a 2-atom Ru cluster on α-cristobalite SiO2(101) with 4.9 Si-CH3 per nm², lowest flat-lying form by r2SCAN+rVV10 (remark: its magnetic state differs between methods; the flat form isn't level) => d_min(Ru-Ru) in the cluster 2.16 Å, minimum distance to surface H atoms 1.97 Å, Bader charge transfer from the cluster to the support (positive when the cluster loses electrons) 0.07 e, net spin magnetization of the cluster by Hirshfeld partitioning 2.1 μ_B, cluster–substrate binding energy excluding the relaxation of the detached cluster (positive = bound) 0.47 eV